Relaxed structures from a DFT study of the aqueous oxidation of the Ge-Si bond of GeH2-Si on an edge of a ten-atom cage cut from silicon and capped with H, as on a (100) face, with Si elsewhere (a cluster model of SiGe) by H2O2; 3 further explicit waters

They can include metastable forms and fragments. Learned potentials proposed many of the starting structures.

The reactants' complex (1 Ge, 24 H, 5 O and 9 Si atoms, singlet), relaxed in B3LYP-D4 in a continuum of water:
39
pbc="F F F"
Si 2.041 -1.88 -3.232
Si 1.859 0.425 -3.637
Si -0.417 0.996 -3.735
Si -1.456 0.484 -1.694
Si -1.237 -1.81 -1.259
Si 1.033 -2.403 -1.176
Si 2.145 -1.218 0.519
Si 1.933 1.09 0.156
Si 2.924 1.606 -1.908
Ge -0.373 1.729 0.042
O -0.152 0.652 4.989
O 0.561 0.261 3.795
O -3.289 -0.024 2.31
O -1.154 -1.654 2.992
O -2.252 1.985 3.943
H 3.476 -2.278 -3.203
H 1.379 -2.639 -4.331
H 2.509 0.756 -4.939
H -0.564 2.45 -4.022
H -1.068 0.245 -4.845
H -2.901 0.85 -1.755
H -1.914 -2.6 -2.327
H -1.892 -2.146 0.036
H 1.155 -3.868 -0.92
H 1.602 -1.597 1.85
H 3.589 -1.588 0.497
H 2.619 1.843 1.245
H 2.823 3.07 -2.168
H 4.371 1.248 -1.888
H -1.075 1.499 1.393
H -0.461 3.239 -0.283
H -0.875 -2.166 2.218
H -3.301 0.225 1.372
H -4.183 -0.35 2.499
H -2.663 1.32 3.343
H -1.938 -1.141 2.692
H 0.005 -0.493 3.453
H -1.946 2.69 3.352
H -0.908 1.194 4.625

The products' complex (1 Ge, 24 H, 5 O and 9 Si atoms, singlet), relaxed in B3LYP-D4 in a continuum of water:
39
pbc="F F F"
Si 3.31 -0.049 1.921
Si 3.64 -1.357 -0.001
Si 3.355 0.065 -1.845
Si 1.142 0.834 -1.924
Si 0.459 1.802 0.107
Si 1.058 0.602 2.04
Si -0.189 -1.359 2.371
Si -0.097 -2.61 0.388
Si 2.156 -3.181 -0.025
Ge -0.258 -1.042 -2.429
O -3.228 -0.401 -0.299
O -0.799 -1.683 -0.79
O -3.61 3.443 0.176
O -3.208 1.765 -1.956
O -3.322 1.304 1.898
H 4.201 1.144 1.857
H 3.664 -0.822 3.144
H 5.036 -1.885 -0.016
H 3.671 -0.642 -3.116
H 4.289 1.217 -1.71
H 0.979 1.83 -3.022
H 1.123 3.134 0.196
H -1.007 2.032 0.073
H 0.867 1.52 3.201
H 0.424 -2.125 3.493
H -1.595 -1.041 2.74
H -0.863 -3.883 0.516
H 2.308 -3.939 -1.299
H 2.54 -4.092 1.092
H 0.466 -2.227 -3.1
H -1.583 -0.724 -3.137
H -2.366 -0.861 -0.392
H -3.46 2.922 -0.653
H -2.871 4.068 0.218
H -3.18 0.11 0.542
H -3.958 1.697 -2.566
H -3.223 0.923 -1.429
H -2.484 1.383 2.379
H -3.388 2.131 1.36

An intermediate (1 Ge, 24 H, 5 O and 9 Si atoms, singlet), relaxed in B3LYP-D4 in a continuum of water:
39
pbc="F F F"
Si 1.815 0.303 -2.142
Si -0.19 -0.639 -2.909
Si 0.079 -2.96 -3.122
Si 0.541 -3.838 -1
Si 2.643 -3.006 -0.391
Si 2.449 -0.685 -0.112
Si 0.875 -0.158 1.554
Si -1.358 -0.386 0.829
Si -1.95 -0.138 -1.429
Ge -1.07 -2.935 0.549
O -2.959 1.927 1.081
O -1.578 1.491 1.233
O 0.407 4.523 1.98
O -0.256 3.371 -0.127
O -0.862 2.899 3.398
H 2.892 0.122 -3.158
H 1.645 1.774 -1.949
H -0.513 -0.051 -4.244
H -1.181 -3.541 -3.671
H 1.162 -3.26 -4.103
H 0.6 -5.331 -1.081
H 3.099 -3.608 0.896
H 3.691 -3.306 -1.41
H 3.767 -0.118 0.307
H 1.224 1.203 2.056
H 1.084 -1.089 2.702
H -2.455 -0.685 1.799
H -3.077 -1.061 -1.754
H -2.421 1.236 -1.77
H -2.413 -3.634 0.137
H -0.728 -3.662 1.896
H -3.378 1.592 1.895
H 0.007 5.409 2.026
H -0.1 3.893 2.663
H 0.181 4.101 1.03
H -0.747 2.608 0.294
H 0.487 2.978 -0.613
H -0.289 2.39 3.993
H -1.122 2.271 2.665
